First-principles data

thortveitite-type Cu2As2O7 by r2SCAN → electron m* (∥ b) 2.5 mₑ, effective electron mass at 21° to the a* axis 6.2 mₑ, me* (21° from [001]) 20 mₑ
Ca2MgSnCl8 (P2/m, monoclinic) by r²SCAN+rVV10 → electron m* (∥ b) 0.50 mₑ, effective electron mass at 4° to the ab-plane normal 1.4 mₑ, effective mass of electrons at an angle of 4° to the crystallographic a axis 18 mₑ
C4H8AgBF4S2 (P-1) by r²SCAN+rVV10 → effective mass of electrons at an angle of 5° to the crystallographic a axis 1.4 mₑ, effective mass of electrons (11° from the normal to the a–c plane) 6.0 mₑ, me* (14° from [001]) 18 mₑ
Sr2ScInTe5 (Cmc21) by r²SCAN+rVV10 → me* along a 0.22 mₑ, electron mass parallel to the c-axis 0.40 mₑ, electron m* (∥ b) 1.9 mₑ
Cs2Ag2PuTe4 (C2/m, monoclinic) by r²SCAN+rVV10 → effective mass of electrons at an angle of 4° to the crystallographic a axis 2.0 mₑ, electron m* (∥ b) 6.5 mₑ, effective electron mass at 4° to the ab-plane normal 14 mₑ
Li5ScO4 (P2/m) by r2SCAN → electron m* (∥ b) 0.62 mₑ, electron effective mass me* at 9° to [10−1] 3.6 mₑ, electron effective mass me* at 11° to [101] 7.4 mₑ
LiBrF4 (C2/c, monoclinic) by r2SCAN → effective electron mass at 29° to the ab-plane normal 1.5 mₑ, electron m* (∥ b) 2.0 mₑ, electron effective mass me* at 10° to [10−1] 4.2 mₑ
CaTiGeO5 (C2/c, monoclinic) by r2SCAN → me* (3° from [001]) 0.74 mₑ, electron m* (∥ b) 2.0 mₑ, effective electron mass at 3° to the a* axis 2.1 mₑ
RbK2OF (P21/m) by r2SCAN → me* (9° from [001]) 0.49 mₑ, effective electron mass at 9° to the a* axis 0.61 mₑ, electron m* (∥ b) 0.65 mₑ
Se (Cc, monoclinic) by r²SCAN+rVV10 → effective electron mass at 11° to the a* axis 0.65 mₑ, me* (11° from [001]) 1.0 mₑ, electron m* (∥ b) 5.7 mₑ
Ra2Cu2PuSe5 (C2/m, monoclinic) by r²SCAN+rVV10 → effective electron mass at 10° to the ab-plane normal 2.0 mₑ, effective mass of electrons at an angle of 10° to the crystallographic a axis 12 mₑ, electron m* (∥ b) 12 mₑ
Al2O3 (Pnnm) by r2SCAN → electron mass parallel to the c-axis 0.43 mₑ, me* along a 0.46 mₑ, electron m* (∥ b) 0.52 mₑ
scheelite-type KTcO4 by r2SCAN → effective mass of conduction electrons within the a–b plane 2.9 mₑ, electron mass parallel to the c-axis 6.1 mₑ
Tl2SrO2 (R-3m) by r²SCAN+rVV10 → effective mass of conduction electrons within the a–b plane 0.34 mₑ, electron mass parallel to the c-axis 0.20 mₑ
C12H18O4 (Cc, monoclinic) by r²SCAN+rVV10 → electron m* (∥ b) 14 mₑ, effective electron mass at 5° to the a* axis 18 mₑ, me* (5° from [001]) 30 mₑ
SrAlB3O7 (Cmme, orthorhombic) by r2SCAN → electron mass parallel to the c-axis 0.54 mₑ, me* along a 0.82 mₑ, electron m* (∥ b) 1.3 mₑ